Compound  Space group  System  Functional  Defect formation energy [eV]
MgCdSSe  Cm  neutral vacant Mg site (next to 1 S and 3 Se), 36-atom cell, from the pure elements  PET-OMat-S (machine-learned potential)  4.71